DFT results

Task: estimate the HSE06 result for Cd5Hg3As4Br4 (space group P2/m).
Answer: theoretical lowest direct bandgap 1.74 eV

Q: What does HSE06 give for La2O4 (space group P-1)?
A: The theoretical lowest direct bandgap is 5.33 eV.

Task: estimate the HSE06 result for HgNa2SiS4 (space group I-4).
Answer: theoretical lowest direct bandgap 3.52 eV

Task: estimate the HSE06 result for BaS8 (space group C2).
Answer: theoretical lowest direct bandgap 3.16 eV and theoretical Eg (with SOC) 3.06 eV

Task: estimate the HSE06 result for Zn2CdGe3As2P4 (space group Fdd2).
Answer: theoretical lowest direct bandgap 1.54 eV

Task: estimate the HSE06 result for Mn4La2BaAs4O2 (space group I4/mmm).
Answer: theoretical lowest direct bandgap 1.39 eV

Q: What does HSE06 give for SnHfRb2Cs6O8 (space group Pc)?
A: The theoretical lowest direct bandgap is 4.08 eV and the theoretical Eg (with SOC) is 3.99 eV.

Task: estimate the HSE06 result for AlY2TeSeBr3Cl2 (space group C2/c).
Answer: theoretical lowest direct bandgap 3.60 eV

Task: estimate the HSE06 result for CdYTlTe3 (space group Cmcm).
Answer: theoretical lowest direct bandgap 2.31 eV and theoretical Eg (with SOC) 1.64 eV

Task: estimate the HSE06 result for NbTiBaKO6 (space group Pm).
Answer: theoretical lowest direct bandgap 3.67 eV and theoretical Eg (with SOC) 3.66 eV

Q: What does HSE06 give for Ir3CsTe8 (space group P-1)?
A: The theoretical lowest direct bandgap is 0.82 eV.

Q: What does HSE06 give for SiB2O5 (space group P2_12_12_1)?
A: The theoretical lowest direct bandgap is 8.36 eV.

Q: What does r2SCAN give for IrScLiP (space group F-43m)?
A: The theoretical lowest direct bandgap is 0.50 eV.

Q: What does HSE06 give for MoCsBr4 (space group P2_1/c)?
A: The theoretical lowest direct bandgap is 3.33 eV.

Task: estimate the HSE06 result for WSn3O6 (space group C2/m).
Answer: theoretical lowest direct bandgap 3.25 eV, D_calc 6.05 g cm⁻³ and signed distance to the hull of all other phases (positive above) 60 meV/atom

Q: What does HSE06 give for Ti3Li4S8 (space group R-3m)?
A: The theoretical lowest direct bandgap is 0.83 eV.

Q: What does HSE06 give for NOF3 (space group Pa-3)?
A: The theoretical lowest direct bandgap is 7.63 eV.

Task: estimate the HSE06 result for Ca3Lu2Si3O12 (space group Ia-3d).
Answer: theoretical lowest direct bandgap 5.72 eV

Q: What does HSE06 give for Pb2YAgTe4 (space group Cmmm)?
A: The theoretical lowest direct bandgap is 1.36 eV.

Task: estimate the HSE06 result for Pd2Se2S (space group Pmmn).
Answer: theoretical lowest direct bandgap 0.95 eV

Q: What does HSE06 give for GaInMgTe2Se2 (space group C2)?
A: The theoretical lowest direct bandgap is 1.99 eV.

Task: estimate the HSE06 result for Mg3Li2Ge2Te6 (space group R-3m).
Answer: theoretical lowest direct bandgap 1.93 eV and theoretical Eg (with SOC) 1.45 eV

Q: What does HSE06 give for CO2 (space group Pa-3)?
A: The theoretical lowest direct bandgap is 8.73 eV.

Task: estimate the HSE06 result for Rb7Na3Er4IO3F21 (space group R3m) (remark: 4f levels left out).
Answer: theoretical lowest direct bandgap 6.46 eV